Calculated properties

crystal & case & method & remark & result \\
\hline
a-Zn$_{17.7}$Sn$_{8.9}$In$_{6.6}$W$_{5.4}$O$_{61.5}$ & - & r2SCAN+rVV10 & a learned potential made the glass; this method failed its lab check; its conductivities tend to be low & Allen-Feldman thermal conductivity at 300 K 0.710 W/(m K); thermal diffusivity at 300 K 0.282 mm²/s \\
amorphous WO3 & Nb on W's site & HSE06 & this method missed its lab check; a learned potential made the glass & standard deviation over sites of the vertical level above valence band (charge 0 to -1) 0.29 eV \\
amorphous Hf52Sc48 oxynitride with 29% N & - & r2SCAN+rVV10 & a learned potential made the glass & density 7.17 g/cm³ \\
amorphous Hf94Mg6 oxide & - & r2SCAN+rVV10 & a learned potential made the glass & harmonic heat capacity (500 K) 0.327 J/(g K); harmonic heat capacity (600 K) 0.338 J/(g K) \\